Simulation summary

periodic (111) heterostructure of alternating SrTiO3 and BaZrO3 perovskite layers, repeating sequence of 1 then 1 cation planes, unstressed cell; HSE06 on r2SCAN+rVV10 geometries (remark: not checked against measurements); ΔE vs. 0.5 SrTiO3 (perovskite) + 0.5 BaZrO3 (perovskite) 142.7 meV per formula unit